## Mg2B2O (No. 166), spin-orbit: if heavy
DFT-r2SCAN results
r2SCAN logarithmically averaged phonon energy ħω_log, with the spin-orbit coupling correction if any: 59.7 meV
London magnetic penetration depth of the defect-free crystal (r2SCAN plus any SOC correction): 70 nm
coherence length ξ of the defect-free superconductor from r2SCAN, with any correction for spin-orbit interaction: 38 nm
superconducting gap variation across the Fermi surface (r2SCAN, SOC-corrected where applicable): 171 %
r2SCAN λ⟨ω²⟩ with spin-orbit correction where applied: 2938 meV²